First-principles data

When AgNa3O (space group Pm-3m, No. 221) is calculated with GGA-PBEsol, the a-axis length is 4.603 Å, the density is 3.283 g/cm³, the average nearest-neighbor distance is 2.492 Å, the shortest O–neighbor distance in the first coordination shell is 2.301 Å and the distance from O to its farthest first-shell neighbor is 2.301 Å.

We ran LDA on L10 PtCo (space group P4/mmm, No. 123) (treated as non-magnetic) (remark: doubtful: it includes the strain energy of another functional's geometry) and found that its energy relative to the ferromagnetically initialized state is 148.8 meV per Co atom.

When CaCl2 (calcium dichloride) (space group Fm-3m, No. 225) (under biaxial strain of +2% in the (001) plane) is calculated with GW (G0W0 from PBE), the theoretical smallest valence-to-conduction band gap at the same k-point is 7.696 eV. In experiments on unstrained CaCl2 (Pnnm), the band gap is 10.5 eV (single crystal, XPS and quantum yield).

When NiFe5Te6 (space group P-3m1, No. 164) is calculated with WC, the net magnetization is 0.79 μ_B/atom.

When Zr2TiO6 (space group Immm, No. 71) (at 1.5 GPa) is calculated with r2SCANh, the theoretical E_g is 2.97 eV.

When Ca2AsVO6 (space group I4/m, No. 87) is calculated with GGA-PBE, the net magnetization is 0.20 μ_B/atom.

When Nb4O5S5 (space group P-1, No. 2) is calculated with GGA-PBE (remark: doubtful), the electronic DOS in a window of about ±0.4 eV centered on the Fermi energy is 0.241 states/eV per atom.

When NiFe4 (space group Fmmm, No. 69) (under biaxial strain of +1% in the (001) plane) is calculated with EAM (force field), the strain energy per atom is 2.641 meV atom⁻¹ and the avg. in-plane stress (+ = tension) is 3.664 GPa.

We ran PW91 on In2HgAs2Br2 (space group C2, No. 5) (applied [001]–[010] shear of +2.25%) and found that its directionally averaged hole effective mass (harmonic mean) is 0.630 mₑ, its strain energy per atom is 0.617 meV atom⁻¹ and its shearing stress is 0.263 GPa.

When ZrSi (zirconium monosilicide) (space group P63/mmc, No. 194) (under biaxial strain of +1.6% in the (0001) plane) is calculated with r²SCAN, the theoretical E_g is 0.00 eV. When unstrained ZrSi (phase not stated) is measured, the band gap is 0 eV (metallic, no gap).

When rock-salt hafnium(III) nitride is calculated with PET-OMat-S (machine-learned potential), the isotropic aggregate V_P is 5.634 km/s, the transverse sound velocity v_t of the polycrystalline aggregate is 3.143 km/s and the Debye temperature from elastic constants is 459.6 K. In experiments on HfN (Fm-3m), the Debye temperature is 291 K (NaCl type, 298 K, diffraction, X-ray Debye-Waller factors).

When SiO2 (silicon(IV) oxide) (space group C2, No. 5) is calculated with GGA-PBEsol (remark: doubtful: it includes the strain energy of another functional's geometry), the ΔH_f is -2.74 eV per atom. As measured, SiO2 (α) has a formation enthalpy of -3.146 eV/atom (single crystal, 298.15 K, calorimetry).